Computed values

compound & symmetry & theory & remark & zone-center LO phonon frequency [1/cm] \\
\hline
cubic SrTiO$_{3}$ & - & r2SCAN+rVV10 & the highest of several & 785 \\
KNb3O8 & Cmcm & PBE0 & the highest of several in any direction & 1031 \\